When C on O's site with added H near the interface of amorphous Al2O3 on amorphous InGa3Zn2O8 (1.0 Å into the amorphous InGa3Zn2O8 from interface 1) is calculated with HSE06 hybrid DFT (remark: one site in one model; this method missed its lab check), the isotropic C-13 hyperfine coupling of the atom with the most spin (charge state 0) is 106.1 MHz.
When the C-for-Si substitution in the near-interface region of the SiO₂/4H-SiC(11̄00) stack (layer: amorphous SiO₂, distance from interface 1: 0.3 Å, bonded atoms: 1 C + 3 O) is calculated with HSE06 hybrid DFT (remark: one site in one model; this method missed its lab check), the isotropic C-13 hyperfine coupling of the atom with the most spin (charge state +1) is 76.7 MHz.